With HSE06, we obtain for Zn2CdO3 [Cmc21] a ZnO–CdO mixing energy (P63mc endmembers as reference) of 2.487 meV atom⁻¹.
Calculations on C4WZr3 [Amm2, No. 38] with PET-OMAD-S (machine-learned potential) (remark: without LO-TO splitting) yield a highest Γ-point phonon frequency of 744 cm⁻¹.
With GLLB-SC, we obtain for Cd2MgO3 [P-3m1, No. 164] (-0.75% biaxial strain in the (0001) plane) a theoretical smallest direct gap of 2.101 eV.
Calculations on AsCs2Rb [Fm-3m, No. 225] with HSE06 yield a formation energy per atom of -0.2 eV per atom.
With PET-OMat-S (machine-learned potential), we obtain for Au5Ge [C2/m, No. 12] a polycrystalline shear modulus in the Voigt-Reuss-Hill approximation of 6.56 GPa, a VRH Young's modulus of 19.31 GPa, a Hill-averaged Poisson ratio of 0.472, a longitudinal acoustic velocity (polycrystalline average) of 2.765 km s⁻¹, a polycrystalline shear wave velocity of 0.638 km s⁻¹ and a θD^el of 82.55 K.
Calculations on AgCdCuS4Sn [I-4, No. 82] with r²SCAN yield a formation energy per atom of -0.5 eV per atom.
With optB88-vdW, we obtain for CdGa4As4Te [R3m] an average volume per atom of 26 A^3/atom.
With rev-vdW-DF2, we obtain for Ba4SrTe5 [I4/mmm, No. 139] an average volume per atom of 42 A^3/atom.
Calculations on Hg4BrCl5I2 [Fmm2] with rVV10 yield an average volume per atom of 31 A^3/atom.
Calculations on AlInN4Sc2 [Pm, No. 6] (+0.5% biaxial strain in the (010) plane) with GW (G0W0@HSE06) yield a theoretical smallest direct gap of 3.292 eV.
With HSE06, we obtain for GeO6Y2Zn [R-3, No. 148] a theoretical bandgap energy of 5.6 eV.
Calculations on F6NbV [I4/mmm, No. 139] (+0.5% uniaxial strain along [110]) with HSE06 yield an average volume per atom of 17 A^3/atom.
Calculations on O2V [P63/mmc, No. 194] with rVV10 yield a density of states N(E) averaged over approximately EF ± 0.2 eV of 0.528 states/eV per atom, a spin polarization near EF of -69.66 % and a max. atomic spin moment ms of 0.518 Bohr magnetons.
Calculations on Y3Co2Ga [P4/mmm] (-2.25% biaxial strain in the (001) plane, other dimensions held) with PBEsol yield a density of states N(E) averaged over approximately EF ± 0.2 eV of 0.552 states/eV per atom, a spin polarization near EF of 10.64 %, a max. atomic spin moment ms of 0.630 Bohr magnetons and an average in-plane stress (tensile positive) of -4.809 GPa.
With HSE06, we obtain for PtCoSi [P4/nmm] an average volume per atom of 12 A^3/atom.
With LDA, we obtain for NTiZnZr [P2/m, No. 10] (remark: doubtful: it includes the strain energy of another functional's geometry) a formation energy per atom of -1.2 eV per atom.